Calculated properties

## Th$_4$GeSe$_3$ (I4/mmm)
r2SCAN meta-GGA results
cell volume per atom: 27 Å^3/atom

## Sc2Tc3Fe (P63/mmc)
r2SCAN meta-GGA results
ρ$_{calc}$: 7.46 g/cm3
E$_{hull}$ (compound itself excluded from the hull): 3 meV per atom
cohesive energy (E$_{coh}$): 5.53 eV per atom
N(E$_F$): 0.76 per eV per atom

## AlCu$_5$Pd$_4$ (R$\bar{3}$m)
r2SCAN+rVV10 results
weighted surface energy γ̄ (Wulff shape): 1.93 J/m^2
equilibrium crystal shape (ECS) flatness: 1
elongation of the equilibrium crystal habit: 1
Wulff crystal sphericity: 0.95
formation energy of a 5-nanometer particle: -0.115 eV per atom

## Hf$_4$PrN$_6$ (Cmcm), V$_\text{N}^{0}$ center
r2SCAN meta-GGA results
remark: 4f moments left out
net magnetic moment of the vacancy supercell relative to the pristine supercell: 0.00 μB

## tungstenite (tungsten(IV) sulfide) (P6$_3$/mmc)
r2SCAN+D4 results
ρ$_{calc}$: 7.53 g/cm3
E$_{hull}$ (compound itself excluded from the hull): -921 meV per atom
observed: density 7.7325 g/cm³ (tungstenite, X-ray)

## SrCaAl2Si2N6 (P1)
HSE06 hybrid DFT results
calculated E$_g$ (direct): 4.64 eV
calculated band gap including spin-orbit coupling: 4.64 eV
ρ$_{calc}$: 3.73 g/cm3
E$_{hull}$ (compound itself excluded from the hull): 12 meV per atom

## NiRh2O4 (I41md)
r2SCAN+U results
net spin moment: 0.0 Bohr magnetons per atom

## ZnNiSi2O6 (C2/c)
HSE06 hybrid DFT results
calculated E$_g$ (direct): 5.30 eV

## In$_5$Co$_2$Hf$_4$ (P2/m), (10$\bar{1}$)-oriented surface
the study of adsorption in HSE06+D4 (starting from r2SCAN's structures) results
HSE06-D4 E$_{ad}$ of O: -1.85 eV

## SmRh3B (Pm-3m)
r2SCAN meta-GGA results
bulk modulus K: 189 GPa

## ordered Mg$_{0.4}$Cd$_{0.2}$Zn$_{0.4}$Te (I$\bar{4}$m2)
r2SCAN+rVV10 results
cell volume per atom: 31 Å^3/atom

## Mg$_3$Te$_2$Se (Cc)
r2SCAN meta-GGA results
r2SCAN electronic dielectric constant: 4.79

## TiPt8 (I4/mmm)
r2SCAN meta-GGA results
modulus of elasticity in shear: 91 GPa
Young's modulus: 245 GPa

## Zn$_2$AgBO$_4$ (I$\bar{4}$2m)
r2SCAN meta-GGA results
E$_f$: -1.6 eV per atom

## Ag3Cu3P2S8 (P1), interstitial Zn
r2SCAN, against HSE06's band edges results
donor ionization energy: 1.22 eV
acceptor level above the VBM: 1.46 eV
min(E$_T$ − E$_V$, E$_C$ − E$_T$) for the deepest defect level: 1.11 eV

## ordered SiSe$_{0.25}$S$_{0.75}$ (P$\bar{1}$)
the single-layer tool (HSE06, on r2SCAN+D4's structure) results
E$_g$ (HSE06, freestanding monolayer): 2.06 eV

## WGa$_{15}$Se$_{40}$ (P1)
r2SCAN+rVV10 results
ρ$_{calc}$: 5.07 g/cm3
E$_{hull}$ (compound itself excluded from the hull): 77 meV per atom
cohesive energy (E$_{coh}$): 3.31 eV per atom

## Hf2OsRh (Fm-3m)
r2SCAN meta-GGA results
ρ$_{calc}$: 15.75 g/cm3
E$_{hull}$ (compound itself excluded from the hull): 39 meV per atom
cohesive energy (E$_{coh}$): 7.39 eV per atom
N(E$_F$): 0.80 per eV per atom

## PdTa$_3$ (Pm$\bar{3}$n)
r2SCAN meta-GGA results
remark: with spin-orbit coupling
E$_{hull}$ (compound itself excluded from the hull): 41 meV per atom

## MnIr2 (Immm)
r2SCAN meta-GGA results
cell volume per atom: 14 Å^3/atom

## Ca3AuSn3 (C2/m), neutral Sn vacancy, Sn-rich
r2SCAN meta-GGA results
formation energy E$_f$: 1.5 eV

## AlHf$_2$ (I4/mcm)
r2SCAN+rVV10 results
bulk modulus K: 118 GPa

## Y$_4$Te$_3$S$_2$ (C2/m), (001)-oriented surface
r2SCAN meta-GGA results
E$_{vac}$ − E$_F$: 3.2 eV

## Al$_8$In$_3$CrSb$_{12}$ (P1), (231)-oriented surface
r2SCAN+rVV10 results
surface formation energy: 0.7 J/m^2